First-principles data

Q: What does LDA give for a neutral missing aluminum atom (VAl) (12-fold site) in LuThAl6 [P-6m2] (24-atom host supercell, chemical potentials taken from the elemental phases) (remark: doubtful: it includes the strain energy of another functional's geometry)?
A: The energy of formation is 1.82 eV.

Q: What does r²SCAN give for a neutral germanium interstitial (Ge(i)) in Ge4N4OS [Cm] (30-atom host supercell, chemical potentials taken from the elemental phases) (remark: doubtful: it includes the strain energy of another functional's geometry)?
A: The energy of formation is 3.47 eV.

Task: estimate the LAK result for a neutral selenium antisite on the nickel site (SeNi) in nickel(II) selenide (NiSe) [R3m] (30-atom simulation cell, Se-rich chemical potentials) (remark: doubtful: it includes the strain energy of another functional's geometry).
Answer: energy of formation 3.44 eV

Q: What does PBEsol give for a neutral Pd interstitial in PdTe2 [P-3m1] (27-atom cell, Te-rich)?
A: The energy of formation is 1.26 eV.

Q: What does PBEsol give for a neutral oxygen interstitial (O(i)) in HgBa2CuO4 [P4/mmm] (32-atom host supercell, chemical potentials taken from the elemental phases)?
A: The energy of formation is 0.03 eV.

Q: What does PBE+D4 give for a neutral missing oxygen atom (VO) in α-cristobalite silicon dioxide (24-atom simulation cell, Si-rich chemical potentials) (remark: doubtful: it includes the strain energy of another functional's geometry)?
A: The energy of formation is 0.95 eV.

Task: estimate the PET-OMAD-S (machine-learned potential) result for a neutral Ti vacancy in ZrTiH2 [Pmmm] (32-atom cell, from the pure elements).
Answer: energy of formation 2.07 eV

Q: What does PBE give for a neutral interstitial hydrogen atom (H(i)) in NbMoN2 [P63/mmc] (32-atom host supercell, chemical potentials taken from the elemental phases)?
A: The energy of formation is 1.62 eV.